Calculated properties

## PZT 50/50 in #160, ruthenium replacing zirconium
hybrid DFT (HSE06) results
minimum stable charge state: -2 e

## O vacancy with added F near the SiO2/GaN(1-100) interface, 0.7 Å into the amorphous SiO2 from interface 1
TASK results
remark: one site in one model; the same calculation in HSE06 missed its lab check
defect transition level (+1/-1) above EV of GaN: 2.99 eV

## α-quartz SiO2(10-10) surface with 7.6 vicinal silanols/nm², band of the Si-O stretch of OH bonded to Si (mixed with the motion of the slab's own bonds; bend of OH bonded to Si; the 2nd highest in wavenumber of 3 such; 2 modes per cell) at the reacting site after the step O-H* + HfCl4 → O-HfCl3* + HCl, 1.3 nm² cell
DFT (PBEsol) results
remark: not checked against measurements; the product may have lower forms; less sure, as it couples to atoms that were held; rough, from few k-points
IR intensity per cell summed over both in-plane directions: 170 km/mol

## Os in P63/mmc, F migration by the interstitial mechanism, in the slowest direction, within the (001) plane
r2SCAN + harmonic transition-state theory results
remark: not checked against measurements; most of the impurity would be trapped at vacancies, so a measured diffusivity would be lower; reaching this path from the most stable site may cost more
log10 diffusivity (m²/s, T = 100 °C): -25.9
log10 diffusivity (m²/s, T = 400 °C): -17.2
log10 diffusivity (m²/s, T = 800 °C): -13.1
activation energy for diffusion from the Arrhenius slope at 400 °C: 1.45 eV
log10 D0 (D0 in m²/s, T = 400 °C): -6.3

## trigonal yttrium oxyfluoride, arsenic replacing oxygen
DD-RSH-CAM results
remark: a charge may not be stable; this method missed its lab check on levels
0–0 transition energy for hole capture starting from charge state -1: 4.55 eV
Franck–Condon shift for hole capture at charge -1: 0.98 eV
average phonon energy for hole capture in charge state -1: 53 meV
lower bound to the Huang-Rhys S factor for hole capture at a centre in charge state -1: 18.5
classical barrier ΔEb for non-radiative hole capture in the -1 charge state: 3.25 eV
photoluminescence peak energy for radiative recombination of a valence-band hole with the defect in charge state -1: 3.57 eV

## gas-phase dissociative electron attachment e⁻ + Y(NHMe)3 → Y(NHMe)2 + NHMe⁻
PBE0-D3(BJ)//ωB97X-D3(BJ) results
remark: not checked against measurements
Eth (thermochemical, 0 K): 3.36 eV

## outward Cl diffusion step at the RuAl(110) surface terminated by Al and Ru, 1.3 Cl atoms/nm², from its most stable site 2.15 to 4.3 Å deep to that on the surface
r2SCAN+rVV10 on rescaled rev-vdW-DF2 geometries results
remark: not checked against measurements; the slab may have a lower magnetic state; metastable, as a structure with a displaced host atom lies lower; the saddle leads to a state with a displaced host atom; not the effective barrier, as the route passes a lower minimum that would trap the atom
energy of the saddle point relative to the starting site, without zero-point energy: 0.69 eV

## parallel bilayer of GaSe-type AlSe on SnS2 sliding from AbC AbbA to AbC BccB stacking, sites lettered from the bottom, anions in capitals, strained to a common lattice
r2SCAN+rVV10 results
remark: not checked against measurements
in-plane lattice parameter a: 3.699 angstrom
SnS2 layer biaxial strain: 1.19 %
biaxial strain of the GaSe-type AlSe layer: -1.14 %
change in electrostatic potential difference across the slab (vacuum above minus vacuum below): -5.2 mV
switchable 2D polarization (half the absolute change in out-of-plane dipole moment per unit area): 0.023 pC/m
interlayer binding energy (in AbC BccB stacking): 14.90 meV/Å²

## germanium, nitrogen at a substitutional site complexed with carbon at a substitutional site, at the measured lattice, charge 0, spin 1/2, about C3v symmetry, nucleus: Ge with 4 Ge at 2.44 to 2.50 Å, 3.88 Å from the atom with the most spin, mean of 6 alike
hybrid DFT (HSE06) results
remark: the isotropic part lacks core polarization
isotropic component of the germanium-73 hyperfine tensor: -3.63 MHz
⁷³Ge axial hyperfine parameter b (defined by A∥ = a + 2b): -0.47 MHz

## heavily doped GaAs (F-43m) with 3.12% substitution of Ga by Hg ([Hg] = 6.9×10²⁰ cm⁻³), periodic array of neutral dopants, at the undoped r2SCAN lattice, no spin-orbit coupling
DFT (r2SCAN) results
remark: not checked against measurements
undoped-host L-valley offset EL − Ec: 0.409 eV
doping shift ΔEL − ΔEc of the CB valley at L relative to the band edge: 0.017 eV

## the gas-phase silylation MoF5 + SiHCl3 → Mo(SiCl3)F4 + HF
CCSD(T)//ωB97X-D3(BJ) results
remark: not checked against measurements
ΔH of reaction at 298 K: 69.7 kJ/mol

## polar Pca2₁ HfO2 with cation-site fractions of 6.25% La and 6.25% Nb, (001) film at -2% biaxial strain, one quasi-random Hf28La2Nb2O64 cell, lowest unconstrained path found for polarization reversal in 32 formula units
r2SCAN+rVV10 results
remark: not checked against measurements
ferroelectric switching barrier: 32.1 meV per formula unit

## breakup of surface-bound HCOOH into adsorbed HCO and OH fragments on the (0001) face of ruthenium already carrying 4.9 C2H5 per square nanometer, 1.02 nm² cell
r2SCAN+rVV10//rev-vdW-DF2 results
remark: the same calculation in rev-vdW-DF2 missed its lab check on clean surfaces' barriers; the layer has a lower arrangement that the search missed; the search may have missed a lower arrangement of the layer
activation energy (Ea) relative to the adsorbed reactant state: 0.25 eV
reverse activation energy relative to the separately adsorbed products: 0.66 eV
change in apparent activation energy relative to the clean surface, both measured from the gas phase: 0.16 eV

## AlH(CH3)2(ads) → Al(CH3)2(ads) + H(ads) on Al-terminated Al3Ti(110), CH3CH(CH3)O-precovered at 3.6 nm⁻², 1.4 nm² cell
RPBE//rev-vdW-DF2 results
remark: this method puts whole depositions too far uphill; the layer rearranges into a higher form than its reference, and a lower one may exist; an adsorbed state may be short-lived
reaction energy relative to isolated adsorbed species, without coadsorbate interactions: -0.35 eV

## non-crystalline HfOF2, ligand transfer F* + SiHCl(CH3)2 → Cl* + SiHF(CH3)2, which hands Cl to a top Hf atom (originally bonded to 6 F), 1.39 nm² cell
r2SCAN+rVV10 results
remark: not checked against measurements; one site of one small amorphous model
E(most strongly bound state found) − E(separated reactants): -1.41 eV
ΔE_rxn from the most strongly bound state found to the separated products: 1.28 eV

## Ir in place of one Si atom 2.7 Å below the Si-terminated IrSi(011) surface, axes b < a < c
RPBE on rescaled rev-vdW-DF2 geometries results
remark: the same calculation in rev-vdW-DF2 missed its lab check on pure metals; a whole plane shifted sideways, so it may depend on the slab's size
substitution energy of Ir for Si relative to bulk Ir and bulk Si: 3.43 eV